With transition-state theory on r2SCAN+rVV10 (no better than guessing on published processes), we obtain for the initial uptake of tetrakis(dimethylamido)hafnium after the inhibitor butanal (100 Pa; a full layer wherever it stays) on pristine W(110) against AlN(0001) whose top-layer Al atoms carry NH₂ (75%) or NH₃ (25%) (precursor pressure of 10 Pa) (remark: this method missed its lab check on sticking probabilities; first steps on ideal surfaces, not a film's selectivity; this approach missed its lab check on selectivity; uptake on AlN is rough; uptake on W(110) may be too high) a log10 of the uptake rate on W(110) over that on AlN (150 °C) of -9.6, a log10 of the uptake rate on W(110) over that on AlN (250 °C) of -8.2 and a log10 of the uptake rate on W(110) over that on AlN (350 °C) of -7.3.